According to HSE, O substituting for C in 3C-SiC (F-43m) (1 in 27) has a theoretical widest gap near the Fermi level of 2.063 eV and a theoretical gap between filled and empty levels of 0.402 eV. When undoped SiC (β, sphalerite, F-43m) is measured, the band gap is 2.3 eV (298 K).
According to r²SCAN, AlNb2O8V (#8) (remark: doubtful) has a hole mass (harmonic mean over directions) of 3.988 m_e.
At the HISS level, Zn on the Co site in Co3CrMg2S8 (#166) (1 out of 6) (remark: not the ground state; doubtful) shows a theoretical widest gap near the Fermi level of 1.656 eV.
At the r²SCAN level, a (110)-oriented S4Sc5Si surface (#87) (5.8 Å thick film) shows a work function of 2.77 eV.
According to r²SCAN, the (11-20) surface of MgYPt2Si2 (P-3m1) (4.2 Å film) has a density of states within about 0.2 eV of the Fermi level of 0.567 states/eV per atom.
According to GGA-PBEsol, O4TiW (#30) has a volume of 10.7 Å³ per atom.
At the HISS level, Hf6AlAs2 (P-62m) shows a theoretical band gap of 0.00 eV.
At the r2SCAN+rVV10 level, As on the Sb site (site 2 of 4) in Al2In3PSb4 (#160) (1 out of 16) shows a substitution energy of -0.42 eV.
According to HSE, S on the O site in CrO2Sn (#166) (1 out of 14) has a substitution energy of 3.02 eV.
At the GGA-PBEsol level, Ge6Mo2Ti (#21) shows a density of states within about 0.4 eV of the Fermi level of 0.407 states/eV per atom.
According to r2SCAN+SOC, Sb substituting for Bi in Sc4BBi2 (I4/mmm) (1 in 10) (remark: doubtful: it includes the strain energy of another functional's geometry) has a substitution energy of -0.60 eV.
According to MACE-MPA-0 (machine-learned potential), CuNi2Pd2 (#63) has a transverse speed of sound in a polycrystal of 2.466 km/s and an elastic Debye temperature of 349.9 K.